Computed values

## SnGeO$_4$ (Cmmm)
DFT-PBEsol results
atomic volume: 10.8 Å^3/atom

## rutile MoO2 (P42/mnm)
PW91 results
net magnetization: 0.63 μB per atom

## SnC (R3m), (0001) biaxial strain, ε = -0.75%
DFT-PBE results
ε$_⊥$ (normal to the (0001) plane): 0.260 %

## A15 V3Pt (Pm-3n), +3% biaxial strain in the (110) plane
DFT-r2SCAN results
electronic density of states near the Fermi level (within about 0.2 eV): 1.282 states/eV per atom

## Zn$_5$Se$_3$Te$_2$ (Imm2)
DFT-r2SCAN results
length of lattice vector a: 4.139 angstrom
b-axis length: 20.71 angstrom
c: 5.819 angstrom
theoretical density: 5.453 g/cm3
average nearest-neighbor distance ⟨d$_{NN}$⟩: 2.488 angstrom
minimum first-shell coordination distance d$_{min}$ of Zn: 2.450 angstrom

## cubic BaTiO3 (Pm-3m), -3% uniaxial strain along [111]
PET-OMAD-S (machine-learned potential) results
strain energy per atom: 11.02 meV per atom
tension-positive uniaxial stress: -9.466 GPa

## AgFeO$_2$ (R$\bar{3}$m), [1$\bar{1}$00] axis strained by +4.5%, remaining dimensions unchanged
PET-OMat-S (machine-learned potential) results
strain energy per atom: 3.961 meV per atom
tension-positive uniaxial stress: -0.946 GPa

## NbTi$_2$VS$_8$ (P2/m)
DFT-PBE results
calculated energy band gap: 0.00 eV

## GaAl$_2$BAs$_4$ (Pmm2)
DFT-r2SCAN results
E$_f$: -0.31 eV/atom

## Sc$_2$AlInN$_4$ (Pmm2), -2.4% equibiaxial strain in (001), other strain components zero
DFT-PBE results
calculated energy band gap: 1.12 eV

## K$_3$SbTe$_4$ (R3c), [11$\bar{2}$0] axis strained by -2.4%, remaining dimensions unchanged
DFT-PBE results
average nearest-neighbor distance ⟨d$_{NN}$⟩: 3.044 angstrom
minimum first-shell coordination distance d$_{min}$ of Te: 2.766 angstrom
maximum first-shell bond length around tellurium: 2.774 angstrom

## HgZn$_3$Te$_4$ (P3m1), (11$\bar{2}$0) biaxial strain, ε = -1.5%
DFT-r2SCAN results
length of lattice vector a: 4.353 angstrom
c: 14.29 angstrom
theoretical density: 6.334 g/cm3
average nearest-neighbor distance ⟨d$_{NN}$⟩: 2.650 angstrom
minimum first-shell coordination distance d$_{min}$ of Zn: 2.619 angstrom
maximum first-shell bond length around zinc: 2.676 angstrom

## ReO3-type WO$_3$, +2% equibiaxial strain in (110), other strain components zero
DFT-PBE results
softest optical mode frequency at q = 0 (negative if unstable): -372.5 cm⁻¹

## NiPtCd$_2$Al$_8$ (P2/m), (001) biaxial strain, ε = +1.5%
DFT-PBEsol results
electronic density of states near the Fermi level (within about 0.4 eV): 0.314 states/eV per atom
strain energy per atom: 3.751 meV per atom
average in-plane stress (tensile positive): 2.267 GPa

## La$_2$MnSnO$_6$ (Fm$\bar{3}$m), 10 GPa
DFT-PBE results
atomic volume: 12.6 Å^3/atom

## MnFe6Pt (Cmmm), at 1.5 GPa
DFT-PBE results
electronic density of states near the Fermi level (within about 0.2 eV): 1.007 states/eV per atom
spin polarization near the Fermi level: 16.49 %
maximum spin magnetic moment on a single atom: 2.492 μB

## cubic perovskite AlBiO3 (Pm-3m)
r2SCAN+rVV10 results
effective mass of electrons: 0.21 m₀

## ScTi$_2$V (Pmm2)
DFT-r2SCAN results
remark: doubtful: a missing or small moment may come from starting with too little spin, or none
electronic density of states near the Fermi level (within about 0.2 eV): 1.079 states/eV per atom
average v$_F$: 2.199 10⁵ m/s

## Ru$_3$Cu$_3$Al$_2$ (R$\bar{3}$m)
DFT-PBEsol results
atomic volume: 12.7 Å^3/atom

## SrFeO$_2$ (P4/mmm), (001) biaxial strain, ε = +1.6%
DFT-PBEsol results
ε$_⊥$ (normal to the (001) plane): -1.249 %

## L12 PdFe3 (Pm-3m)
DFT-r2SCAN results
remark: doubtful
average v$_F$: 2.932 10⁵ m/s

## CoBr$_2$, 2D sheet
DFT-r2SCAN results
average nearest-neighbor distance ⟨d$_{NN}$⟩: 2.589 angstrom
out-of-plane distance between the outermost atoms: 2.849 angstrom
length of lattice vector a: 3.745 angstrom
average distance from the Co site to its 6 nearest neighbors: 2.589 angstrom

## GaAlNBi (Pmm2)
DFT-PBE results
theoretical density: 6.591 g/cm3
average nearest-neighbor distance ⟨d$_{NN}$⟩: 2.184 angstrom
length of lattice vector a: 3.280 angstrom
b-axis length: 4.022 angstrom
c: 6.106 angstrom
average distance from the N site to its 4 nearest neighbors: 2.010 angstrom

## YScAlN$_3$ (Imm2)
PET-OMAD-S (machine-learned potential) results
E$_f$: -1.59 eV/atom

## Sr$_2$RuNbO$_6$ (P4/mmm), -1% uniaxial deformation along [001]
SevenNet-0 (machine-learned potential) results
strain energy per atom: 0.789 meV per atom
tension-positive uniaxial stress: -1.906 GPa

## CoNiGeSi (P2$_1$/m), +0.75% uniaxial deformation along [001]
DFT-PBE results
length of lattice vector a: 5.233 angstrom
b-axis length: 3.289 angstrom
c: 5.967 angstrom
theoretical density: 7.059 g/cm3
average nearest-neighbor distance ⟨d$_{NN}$⟩: 2.309 angstrom
minimum first-shell coordination distance d$_{min}$ of Si: 2.260 angstrom

## In2PAs (P-4m2)
DFT-PBE results
softest optical mode frequency at q = 0 (negative if unstable): 58.19 cm⁻¹

## Sc$_2$O$_3$ (P$\bar{3}$m1)
DFT-PBE results
theoretical density: 4.062 g/cm3
average nearest-neighbor distance ⟨d$_{NN}$⟩: 2.116 angstrom
length of lattice vector a: 3.390 angstrom
c: 5.666 angstrom
average distance from the Sc site to its 7 nearest neighbors: 2.232 angstrom
experiment: Sc2O3 (cubic, Ia-3): density 3860 kg/m³

## PbGe$_2$C (P3m1)
r2SCAN+rVV10 results
E$_f$: 0.46 eV/atom

## Na3As-type Rb3As (P63/mmc), +2% biaxial strain in the (0001) plane
DFT-r2SCAN results
softest optical mode frequency at q = 0 (negative if unstable): 34.70 cm⁻¹

## ZnTe (F$\bar{4}$3m)
PBE0 results
calculated smallest direct gap: 2.541 eV
experiment: band gap 2.3 eV (300 K)

## TeSe$_5$ (C2)
DFT-PBE results
softest optical mode frequency at q = 0 (negative if unstable): 48.70 cm⁻¹